[MACE-MPA-0 (machine-learned potential)] HfSc2Ca3O9 in P-3m1 (remark: without LO-TO splitting): top optical phonon = 770 cm-1
[HSE06 hybrid DFT] W5Ta2Cu in Pm: volume = 15.9 Å³/atom
[DFT (PBEsol)] GaInMn2 in P4/mmm: net moment = 1.31 μB/atom
[DFT (PBEsol)] Zr5MnSb3 in P63/mcm, spins alternating (0001) planes: density of states within about 0.4 eV of the Fermi level = 0.810 states/eV per atom, largest spin moment on one atom = 0.000 μB, energy relative to the ferromagnetic start = 19.87 meV per Mn atom